DFT results

With PBE, we obtain for La2AlLuO6 (Pm) an avg. NN distance at the Al site (7 neighbors) of 2.280 Å.